Computed values

Formula & Symmetry & System & Method & Remark & eQV_zz/h at the ¹⁷O nucleus [MHz] & Site spin magnetisation (Voronoi-cell integration) [electrons] \\
\hline
polar orthorhombic HfO2 & #29 & La-for-Hf substitution, charge +2, spin 3/2, about C1 symmetry, nucleus: O with 2 Hf at 2.01 to 2.12 Å, 1 O at 2.29 Å and 1 La at 2.48 Å, 2.29 Å from the atom with the most spin & r²SCAN on HSE06 geometries & a lower, rearranged state exists; the ground state is unsure; the defect's images may have set the spin's place; the electron may be partly the host's own & -5.55 & 0.359 \\